Calculated properties

α-quartz SiO2(0001) with 9.7 geminal silanols per nm², surface O atom (bonded to H and Si, and to Si of the adsorbate; donating an H bond to O; 0.1 Å below the adsorbate-free surface's top heavy atom) beside intact adsorbed SiH2, coverage 0.70 per nm² by HSE06 ΔSCF on r²SCAN+rVV10 geometries (remark: its lab check passed, but had no case like this) -> binding energy Eb of the oxygen 1s level with respect to the vacuum level of the surface without adsorbates (calibrated to one measured line) 539.05 eV, O 1s chemical shift referenced to the substrate's own O 1s line 1.07 eV